Simulation summary

compound	space group	case	functional	result
Ta2TiAl9	Fmmm	-	MACE-MPA-0 (machine-learned potential)	volume 15.4 Å³/atom
PdAuO2	No. 166	on the lattice of PdGaO2	r²SCAN	mean distance to the nearest neighbour 1.898 Å; mean distance from the Au site to its 6 nearest neighbours 2.071 Å